{"compound": "hydroxylated hexagonal La2O3(0001) (10.0 OH/nm²)", "system": "surface O atom (bonded to H and 2 La, and to Zr of the adsorbate; donating an H bond to O; 0.1 Å above the adsorbate-free surface's top heavy atom) beside the adsorbed product of the step O-H* + Zr(NEtMe)4 → O-Zr(NEtMe)3* + HNEtMe, coverage 0.83 per nm²", "method": "HSE06 ΔSCF on r2SCAN+rVV10 geometries", "remark": "its lab check passed, but had no case like this; one of several forms of this termination; the surface is metastable, as it has a lower form; the substrate's O line converged slowly; the product may have lower forms; a little less sure, as it converged slowly", "O 1s relative binding energy (substrate line set to zero) [eV]": 2.63}